## Re2Cr in P-3m1
GGA-PBEsol results
N(E) within ~0.2 eV of EF: 1.066 states/eV per atom

## tetragonal As2Ba2Mn3O2 in I-4m2, no. 119
GGA-PBE results
N(E) within ~0.2 eV of EF: 0.374 states/eV per atom
maximum local spin moment: 3.878 Bohr magnetons

## cubic Cr3GaO in Pm-3m, no. 221
GGA-PBEsol results
N(E) within ~0.2 eV of EF: 0.961 states/eV per atom
Hill-averaged shear modulus GH: 121.8 GPa
aggregate Young's modulus Y (VRH): 313.6 GPa
elastic constant C11: 509.5 GPa
elastic constant C12: 112.8 GPa
elastic constant C44: 86.97 GPa

## monoclinic Co2GeNi2Si3 in Pm, no. 6, (100)-plane biaxial strain: -3%
GGA-PBEsol results
N(E) within ~0.2 eV of EF: 0.358 states/eV per atom
energy difference ΔE with respect to the unstrained lattice: 17.87 meV atom⁻¹
average in-plane stress (tensile positive): -7.852 GPa

## tetragonal AlBi2FeO6 in P4/mmm, no. 123, pressure: 3 GPa
optB88-vdW results
N(E) within ~0.2 eV of EF: 0.327 states/eV per atom
spin polarisation of the electronic states near the Fermi level: -60.85 %

## RuIrSi4 in R-3m
GGA-PBE results
N(E) within ~0.2 eV of EF: 0.398 states/eV per atom

## trigonal GaGe2SbTe5 in P3m1, no. 156, (0001)-plane biaxial strain: -3%
GGA-PBEsol results
N(E) within ~0.2 eV of EF: 0.355 states/eV per atom

## orthorhombic Si2TaTi in Cmmm, no. 65, (001)-plane biaxial strain: -2%
r²SCAN results
N(E) within ~0.2 eV of EF: 0.463 states/eV per atom

## trigonal MnN2Sn in P3m1, no. 156
DFT-LDA results
N(E) within ~0.2 eV of EF: 0.597 states/eV per atom
⟨vF⟩: 3.034 10⁵ m/s
spin polarisation of the electronic states near the Fermi level: -19.71 %
maximum local spin moment: 1.691 Bohr magnetons

## ZrTiPb2 in Pmma, +3% uniaxial strain along [100]
GGA-PBE results
N(E) within ~0.2 eV of EF: 0.542 states/eV per atom

## orthorhombic S3W in Imma, no. 74
GGA-PBEsol results
N(E) within ~0.2 eV of EF: 0.549 states/eV per atom

## hexagonal BaTe3Ti in P63/mmc, no. 194, (0001)-plane biaxial strain: -2%
GGA-PBEsol results
N(E) within ~0.2 eV of EF: 0.457 states/eV per atom

## monoclinic AlMo2W in P2/m, no. 10, (100)-plane biaxial strain: -0.8%
GGA-PBE results
N(E) within ~0.2 eV of EF: 0.700 states/eV per atom
⟨vF⟩: 4.076 10⁵ m/s

## Zr2CN in P4/mmm, +1.5% uniaxial strain along [001]
r²SCAN results
N(E) within ~0.2 eV of EF: 0.241 states/eV per atom
⟨vF⟩: 8.397 10⁵ m/s
energy difference ΔE with respect to the unstrained lattice: 3.966 meV atom⁻¹
σ_uniaxial (tensile > 0): 6.554 GPa

## gamma-HTi in P42/mmc, no. 131, pressure: 7.5 GPa
GGA-PBE results
N(E) within ~0.2 eV of EF: 0.564 states/eV per atom
⟨vF⟩: 2.537 10⁵ m/s

## rhombohedral AgNO3 in R-3c, no. 167
r²SCAN results
N(E) within ~0.2 eV of EF: 1.042 states/eV per atom

## ZrSiSe4 in P-4m2, at 1 GPa
rSCAN results
N(E) within ~0.2 eV of EF: 0.157 states/eV per atom

## tetragonal AlLa2O6Ru in P4/mmm, no. 123
RPBE results
N(E) within ~0.2 eV of EF: 0.359 states/eV per atom

## CrNbS4, nanosheet
DFT-LDA results
remark: not the ground state
N(E) within ~0.2 eV of EF: 0.560 states/eV per atom
spin polarisation of the electronic states near the Fermi level: 23.70 %
maximum local spin moment: 2.084 Bohr magnetons

## orthorhombic AgBiIn in Imm2, no. 44, -2% uniaxial strain parallel to [010]
PBE+D3(BJ) results
N(E) within ~0.2 eV of EF: 0.441 states/eV per atom
⟨vF⟩: 9.189 10⁵ m/s
σ_uniaxial (tensile > 0): -0.653 GPa

## trigonal CoNi2Si6 in P-3m1, no. 164, -4.5% biaxial strain in (0001), no Poisson relaxation
GGA-PBEsol results
N(E) within ~0.2 eV of EF: 0.117 states/eV per atom
energy difference ΔE with respect to the unstrained lattice: 80.95 meV atom⁻¹
average in-plane stress (tensile positive): -25.27 GPa

## trigonal C2Ge2Si3Zr in P3m1, no. 156
r²SCAN results
N(E) within ~0.2 eV of EF: 0.306 states/eV per atom

## tetragonal CuGe2SrZn in I-4m2, no. 119, (001)-plane biaxial strain: -0.75%
GGA-PBE results
N(E) within ~0.2 eV of EF: 0.233 states/eV per atom
energy difference ΔE with respect to the unstrained lattice: 0.802 meV atom⁻¹
average in-plane stress (tensile positive): -0.932 GPa

## SbBN2 in Cmm2
rev-vdW-DF2 results
N(E) within ~0.2 eV of EF: 0.373 states/eV per atom
⟨vF⟩: 4.422 10⁵ m/s